ScCo3Al2 (P4/mmm) | PBEsol+DMFT | largest lasting moment of a d shell in the paramagnet 0.192 μB | largest instantaneous moment of a d shell 1.365 μB | mass enhancement of the quasiparticles 1.408
AuAsCO (#11) | HSE06+D3(BJ) (remark: without LO-TO splitting) | top optical phonon 2043 cm⁻¹
potassium lanthanum tetrafluoride (#123) | TM | computed band gap 6.66 eV
KAg2CuO2 (I4/mmm) | GGA-PBEsol | volume 16.2 Å³ per atom